1. amorphous In-Ga-Zn oxide (In:Ga:Zn = 4:1:1), O atom (bonded to 3 In at 2.05 to 2.18 Å), defect-free, quenched sample 3: r2SCAN (remark: such values missed their lab check; a learned potential made the glass) nuclear quadrupole coupling constant C_Q of ¹⁷O 3.44 MHz, asymmetry ηQ of the quadrupole coupling tensor 0.54
2. bare Ru(0001), surface Ru atom (bonded to 9 Ru, and to C of the adsorbate; level with the adsorbate-free surface's top heavy atom) beside intact adsorbed 3-hexyne, coverage 0.99 per nm²: r2SCAN on r2SCAN+rVV10 geometries Bader atomic charge q(Ru) in the electronic ground state 0.10 e, final-state Bader charge of Ru, including the core-hole charge -0.20 e
3. otherwise H-covered 3C-SiC(001)-2×1, band of the bend of CH bonded to C and Si (the lower in wavenumber of 2 such; one mode per cell) at the reacting site after the step C2H2(g) → C2H2* (at the two atoms of one dimer (bare Si and bare Si)), 1.5 nm² per periodic cell: PBEsol (remark: the product may have lower forms) band position (harmonic approximation) 713 cm⁻¹
4. cubic ruthenium aluminide (space group Pm-3m, No. 221), vacancy-assisted tungsten migration, substitutional on the Al site, paired with V_Al: r2SCAN (remark: this method missed its lab check; the vacancy wasn't relaxed in its final electronic state) diffusion activation energy at constant vacancy concentration 4.80 eV
5. isolated neutral O–Ru diatomic system, lowest electronic state obtained, classical binary collision, repulsive part of the potential only, ruthenium on oxygen at rest, incident energy in the lab frame: scalar-relativistic r2SCAN (remark: not checked against measurements) nuclear stopping power per unit atomic number density at 732 eV 422 eV Å², nuclear stopping power per unit atomic number density at 2195 eV 800 eV Å², nuclear stopping power per unit atomic number density at 7317 eV 1400 eV Å², nuclear stopping power per unit atomic number density at 21952 eV 1910 eV Å²
6. dissociative electron attachment to gas-phase C2HF5 yielding F⁻ and CHF2CF2, parent molecule: pentafluoroethane: B2GP-PLYP-D3(BJ)//ωB97X-D3(BJ) (remark: not checked against measurements) thermochemical threshold at 0 K 1.91 eV
7. CoCl2/CoSi(100) with mixed Co/Si termination: detailed balance with unit sticking on r2SCAN+rVV10//rev-vdW-DF2 (remark: the same calculation in rev-vdW-DF2 missed its lab check on binding energies; the slab's lower magnetic state isn't used) log10 of the desorption rate constant in s⁻¹ at 200 °C -17.9, log10 of the desorption rate constant in s⁻¹ at 300 °C -11.7, log10 of the desorption rate constant in s⁻¹ at 400 °C -7.4
8. one rhodium atom on an unsupported GaS monolayer with one sulfur vacancy on the upper side: rev-vdW-DF2 on r2SCAN+rVV10 geometries (remark: not checked against measurements; a trap on the path costs more to leave; from below, a trap on the path costs more to leave; leaving the opening costs more) penetration barrier from above, relative to the landing site 2.10 eV, penetration barrier from below, relative to the landing site 0.15 eV
9. otherwise clean Si(001)-2×1 at ε∥ = +3.0%, reaction SiH2* → SiH* + H* (decomposition of an adsorbed fragment; the group's H moves to a surface Si atom that is bonded to its site) bridging neighbouring atoms of two dimers in one row (Si and Si), in-plane supercell area 2.51 nm²: r2SCAN+rVV10 (remark: a bare dimer is flat rather than buckled in some state; on this stretched face a flat dimer may be lower; the reference surface isn't in its lowest form) ZPE correction to Ea (initial state of the path as reference) -0.10 eV
10. α-cristobalite SiO2(101) with 4.9 single silanols per nm², band of the Si-O stretch of OH bonded to Si (mixed with the bend of OH bonded to Si; motion of the slab's own bonds; 4 modes per cell) at the reacting site before the step O-H* + InMe3 → O-InMe2* + CH4, 1.6 nm² cell: PBEsol (remark: not checked against measurements) out-of-plane IR intensity per cell 300 km/mol
11. single K atom on free-standing monolayer 1H-MoS2 with a V_MoS3 vacancy complex (one Mo and three neighbouring S, cut from the upper face), relaxed adsorption geometry, approach from above, periodic sheet of 77 atoms: HSE06+rVV10 on r2SCAN+rVV10 geometries highest occupied molecular orbital (HOMO) energy with respect to the vacuum on the atom's side of the sheet -5.15 eV, E_LUMO vs. vacuum level on the side with the atom -4.18 eV
12. bare monoclinic HfO2(001) substrate, ordered monolayer of the carboxylic acid C5H10O2 (R-COOH → RCOO* + H*, R = butyl, H* on a surface anion), 3.79 molecules/nm², 1 per cell: rev-vdW-DF2 (remark: includes a rearrangement of the surface) tail gauche bond count 0 per cell, mean number of surface anchoring bonds 3 per molecule, avg. bond length, adsorbate O to substrate Hf 2.34 Å